DFT results

Mg$_{2}$ZnO$_{3}$ (P$\bar{3}$m1), electron transport / HSE06 + spin-orbit coupling / peak thermoelectric power factor per relaxation time at 300 K: 2.4 ×10¹⁰ W/(m K² s) / peak thermoelectric power factor per relaxation time at 600 K: 6.6 ×10¹⁰ W/(m K² s) / peak thermoelectric power factor per relaxation time at 900 K: 12 ×10¹⁰ W/(m K² s)